Within PBE, La$_{2}$CrO$_{6}$ (I$\bar{4}$2m) (-0.5% (001) biaxial strain) is found to have a cell parameter a of 4.277 angstrom, a lattice constant c of 15.69 angstrom, a crystal density of 4.926 g/cm³, a mean distance to the closest neighbouring atom of 1.998 angstrom, a minimum first-shell distance around La of 2.429 angstrom and a longest La bond length in the first coordination shell of 2.463 angstrom.
Within AM05, Sr$_{2}$InTaO$_{6}$ (P4/mmm) is found to have an average electron effective mass of 0.43 m_e.
Na$_{5}$AlSe$_{2}$S$_{2}$ (P2$_{1}$) was studied in HSE06@PBE, where its calculated E$_{g}$ equals 3.38 eV.
Within WC, ordered Hf$_{0.5}$Ti$_{0.5}$N (P4/mmm) (P = 7.5 GPa) is found to have a calculated E$_{g}$ of 0.00 eV.